DFT results

HSE06-D3(BJ)//r2SCAN+rVV10 with a ωB97M-V cluster correction run on α-cristobalite SiO2(101) at a hydroxyl coverage of 4.9 nm⁻² (one OH per silanol Si), reaction O-SiH2(NMe2)* + NH3 → O-SiH2(NH2)* + HNMe2 (co-reactant's ligand exchange; following O-H* + SiH2(NMe2)2 → O-SiH2(NMe2)* + HNMe2; the grafted Si is bonded to one O of the surface), periodic cell with a 1.63 nm² cross section (remark: r2SCAN+rVV10 missed its lab check on barriers; a higher saddle may lie on the way) finished: activation barrier (from the adsorbed state) = 0.81 eV, transition-state energy (relative to the separated reactants) = 0.22 eV, reverse barrier (from the adsorbed products) = 0.52 eV, overall barrier (largest rise from any state to a later one, desorption included) = 0.81 eV
RPBE//r2SCAN+rVV10 run on 2×1 reconstruction of the clean Si(001) surface, reaction PH2C(CH3)3(g) → PHC(CH3)3* + H* (dissociative adsorption) at neighbouring atoms of two dimers in one row (bare Si and bare Si), 2.36 nm² slab cell (remark: r2SCAN+rVV10 missed its lab check on barriers; the path was followed in a higher electronic state) finished: activation barrier (from the adsorbed state) = 0.38 eV
RPBE//r2SCAN+rVV10 run on β-Si3N4(0001) with 6.0 NH2 and 6.0 NH per nm², etch step (*N)2(*NH)ZrF + HF(g) + H2O(g) → (*N)2ZrF2···*NH2 + H2O(g) (HF adding across the Zr-N back bond (to *NH), with H2O as the proton's relay; Zr in place of the reacting Si atom; the site also has a dative bond to *NH), 1.50 nm² cell (remark: r2SCAN+rVV10 missed its lab check on barriers; a proton is already shared or passed in the adsorbed state) finished: activation barrier (from the adsorbed state) = 0.87 eV
r2SCAN+rVV10 run on Ge(110) surface covered with adsorbed chlorine, reaction SiH3(g) + Cl* → SiH3Cl(g) (abstraction by a radical) at a surface Ge atom, 1.36 nm² slab cell (remark: this method missed its lab check on barriers; includes the strain of a crowded layer; no saddle was found) finished: activation barrier (from the start of the path) = 0.00 eV, overall barrier (largest rise from any state to a later one, desorption included) = 0.36 eV
HSE06-D3(BJ)//r2SCAN+rVV10 with a ωB97M-V cluster correction run on Cl-terminated Si0.5Ge0.5(100)-(2×1) with one Cl per dimer atom, etch step (*Si)2SiCl2 + HCl(g) → (*Si)SiCl3 + *SiH (HCl breaking the Si-Si back bond; once the site has reacted with 1 HCl), initial d(Si–Cl) = 2.06 and 2.07 Å, d(Si–Si) = 2.36 and 2.38 Å at the reacting Si, 2.38 Å bond cleaved, 1.22 nm² supercell (remark: r2SCAN+rVV10 missed its lab check on barriers; includes the strain of a crowded layer; one random arrangement of the alloy; other bonds change too) finished: activation barrier (from the adsorbed state) = 2.05 eV, transition-state energy (relative to the separated reactants) = 1.88 eV, reverse barrier = 1.04 eV, overall barrier (largest rise from any state to a later one) = 2.05 eV
PBE0-D3(BJ) on r2SCAN+rVV10 geometries run on Nb2O5 in the amorphous state, reaction Nb-O + CH3OH → Nb-OCH3 + H-O of one molecule with one Nb-O bond, scission of a representative 2.15 Å bond, with 6 O around the attacked niobium and 3 Nb around the leaving oxygen, whose other bonds lie 118° and 131° from it (remark: barely checked against measurements; a learned potential made the glass; other bonds change too; probably about 0.2 eV too low, to judge by coupled cluster on molecules; the search is unsure in glasses with a metal; includes the molecule's move from another atom, where it may react more easily; the attacked bond doesn't fully break) finished: activation barrier (from the molecule's lowest state beside the bond) = 1.42 eV